First-principles data

At the PBEsol on HSE06 geometries level, an O vacancy (charge +2; 3.9 Å into the amorphous InGaZnO4 from the interface; nearest its centre are O at 1.7 Å, Ga at 1.8 Å and O at 1.8 Å) in a stack of amorphous Al2O3 on amorphous InGaZnO4 (remark: atoms' shifts narrowly missed their lab check; one small model of the interface; includes a wider rearrangement of the stack; an unsure alignment) shows a defect-induced O 1s XPS binding energy shift in the initial-state approximation for the one atom of the higher-valued of 2 types located 3.2 Å from the center of the defect of 0.46 eV, an O 1s ΔBE due to the defect (initial state, single atom, r = 3.3 Å from the defect centre) of 0.52 eV, a Zn 2p ΔBE due to the defect (initial state, single atom, r = 3.5 Å from the defect centre) of 0.03 eV, an O 1s ΔBE due to the defect (initial state, single atom, r = 3.5 Å from the defect centre) of 0.50 eV and a Ga 2p ΔBE due to the defect (initial state, single atom, r = 3.6 Å from the defect centre) of 0.45 eV. According to PBEsol on HSE06 geometries, an O vacancy with added N (charge +5; 1.0 Å into the amorphous SiO2 from the interface; nearest its centre are N at 0.0 Å, O at 1.2 Å and O at 1.3 Å) in a stack of o-phase Hf0.5Zr0.5O2(100) on an amorphous SiO2 layer (remark: atoms' shifts narrowly missed their lab check; one small model of the interface; the alloy is an ordered stand-in; includes a wider rearrangement of the stack; atoms move off their sites; the passivant doesn't stay bonded at the defect) has an O 1s ΔBE due to the defect (initial state, single atom, r = 3.4 Å from the defect centre) of 1.68 eV, an O 1s ΔBE due to the defect (initial state, single atom, r = 3.5 Å from the defect centre) of 1.41 eV, a Si 2p ΔBE due to the defect (initial state, single atom, r = 3.5 Å from the defect centre) of 0.85 eV and an O 1s ΔBE due to the defect (initial state, single atom, r = 3.6 Å from the defect centre) of 1.41 eV.